DFT results

With r²SCAN+rVV10, we obtain for the reaction O-H* + TiI4 → O-TiI3* + HI at a full inhibitor layer of (dimethylamino)trimethylsilane (bound by SiMe3(NMe2) + H* → SiC3H9* + C2H7N; 0.7 per nm²) on SiOCH, modeled as methylated amorphous SiO$_2$ with 2.8 Si-CH$_3$ and 1.4 OH per nm² (1.45 nm² supercell) (remark: not checked against measurements; one patch of a glass that a learned potential made; the slab may have a lower form) a ΔE$_{TS}$ (vs. separated reactants) of 0.50 eV, a barrier height measured from the adsorbed state of 1.10 eV, a change in transition-state energy due to the inhibitor (inhibited − uninhibited, most favorable site on each) of 0.60 eV, a ΔE$_{rxn}$ (separated reactants → adsorbed products) of 0.01 eV and an overall reaction energy, separated reactants to separated products of 0.37 eV.

Calculations on the reaction Ru(PhEt)(Et-chd) → Ru(PhEt)* + Et-chd (Ru(PhEt)(Et-chd) = (1-ethyl-1,4-cyclohexadiene)(ethylbenzene)ruthenium) on adsorbate-free amorphous HfO$_2$ (1.19 nm² supercell) with HSE06-D3(BJ)//r²SCAN+rVV10 (remark: not checked against measurements; one patch of a glass that a learned potential made) yield a ΔE$_{rxn}$ (separated reactants → adsorbed products) of -1.74 eV, an overall reaction energy, separated reactants to separated products of -0.63 eV and an E$_{des}$ of the gaseous product of 1.11 eV.